According to vdW-DF3-opt2, the AlB₂(112̄0) surface (P6/mmm) (d_slab = 4.5 Å) has a density of electronic states g(E) within roughly 0.2 eV on either side of the Fermi level of 0.299 states/eV per atom.
According to r²SCAN, the B2 RhGa(110) surface (Pm3̄m) (d_slab = 6.4 Å) has a density of electronic states g(E) within roughly 0.2 eV on either side of the Fermi level of 0.493 states/eV per atom.
According to GGA-PBEsol, the Nb₅Mo(010) surface (Cmmm) (d_slab = 20.5 Å) has a density of electronic states g(E) within roughly 0.2 eV on either side of the Fermi level of 1.145 states/eV per atom.
According to GGA-PBEsol, the Nb₂WSi₂(101) surface (P4/mbm) (d_slab = 9.3 Å) has a density of electronic states g(E) within roughly 0.2 eV on either side of the Fermi level of 0.636 states/eV per atom.